Formula  Symmetry  System  Method  Remark  Result  expt.
IrKSe2(11-20) slab  No. 166  7.7 Å film  r²SCAN  -  E_vac − E_VBM 3.72 eV  -
BiYMg2O6  No. 146  neutral point defect V(Y), 40-atom cell, from the pure elements  r2SCAN+D3(BJ)-ATM  -  defect formation energy 14.31 eV  -
CuLuO3(100) slab  No. 62  12.2 Å film  r2SCAN+D3(BJ)-ATM  -  conduction band minimum below the vacuum level 5.79 eV  -
MoYN3(010) slab  No. 40  14.4 Å film  HSE  -  computed lowest direct bandgap 2.498 eV  -
SnHf2GeO8  No. 47  neutral point defect Ge(Sn), 48-atom cell, from the pure elements  HSE  -  defect formation energy -0.04 eV  -
Sn3Ge4  P1  As substituting for Sn (site 2 of 6), 1 in 12  r²SCAN  -  near-Fermi-level density of states (DOS, window half-width ≈ 0.4 eV) 0.157 states/eV per atom  -
W3NbS7Se  No. 156  -  GFN1-xTB (tight binding)  -  near-Fermi-level density of states (DOS, window half-width ≈ 0.4 eV) 0.299 states/eV per atom  -
WSrO4  No. 15  point defect Au(W), 1 in 4  HSE  doubtful  computed largest E_g near the Fermi energy 1.476 eV  -
IrYSi(010) slab  No. 62  8.4 Å film  DFT-LDA  doubtful: it includes the strain energy of another functional's geometry  surface energy per unit area 2.08 J/m²  -
Zn2SnSe4  I-42m  -  r²SCAN  -  a 5.681 angstrom; c-axis lattice parameter 11.21 angstrom  -
Ni2RhTe6(10-10) slab  No. 162  17.5 Å film  r2SCAN+rVV10  -  vacuum work function 5.06 eV  -
Cd3O2Cl2(001) slab  No. 14  11.9 Å film  EV93  -  computed lowest direct bandgap 1.912 eV  -
Au3AgPt4W4  No. 107  -  r²SCAN  -  volumetric mass density 18.93 g cm⁻³; mean nearest-neighbour distance 2.738 angstrom; a 3.953 angstrom; c-axis lattice parameter 24.86 angstrom; mean bond length at the Ag site for 12-fold coordination 2.895 angstrom; mean bond length at the Au site for 12-fold coordination 2.898 angstrom  -
ZnTlLiSe2  No. 12  -  r²SCAN  -  computed energy gap 1.85 eV  -
AgC6F5  Cmcm  B substituting for C (site 1 of 4), 8.33% B  HSE06+D3  doubtful: two programs disagree under rVV10  a 10.23 angstrom; unit cell dimension b 11.46 angstrom; c-axis lattice parameter 5.599 angstrom  -
TlCl(001) slab  No. 225  12.7 Å film  evGW0@r2SCAN  -  computed energy gap 5.40 eV  bulk TlCl (CsCl structure, Pm-3m): band gap = 3.25 eV (4.2 K, indirect, X6+ to R6-)